According to PBEsol, the band of the O-H stretch of weakly hydrogen-bonded OH bonded to Si (the lower in wavenumber of 2 such; one mode per cell) at the reacting site before the step O-SiMe3* + MoO2Cl2 → O-MoO2Cl* + SiMe3Cl (earlier: SiMe3(NMe2) binds at O-H and loses NMe2 as HNMe2) on α-cristobalite SiO₂(101) surface with 4.9 single silanol groups per nm² (supercell cross-section 1.6 nm²) (remark: such values missed their lab check in r2SCAN+rVV10) has a harmonic wavenumber of 3506 cm-1.